DFT results

| Compound | Symmetry | Method | Result |
|---|---|---|---|
| Zr4GeC2S | P-6m2, #187 | HSE06 | average DOS within approximately ±0.2 eV of the Fermi level 0.308 states/eV per atom |
| MgGa2SnAs4 | I-42m | HSE06 | formation energy per atom -0.42 eV/atom |